DFT results

According to RPBE, atomic N adsorbed on bare cubic TaN(100), distorted (0.65/nm² coverage) (remark: the thin slab distorts; the surface is metastable, as it has a lower form; a bond of the surface opens) has a shortest adsorbate–surface N–Ta distance of 1.73 Å.
At the r²SCAN+rVV10 level, atomic N adsorbed on bare Ta(110) (coverage 0.81 per nm²) shows a shortest adsorbate–surface N–Ta distance of 2.02 Å.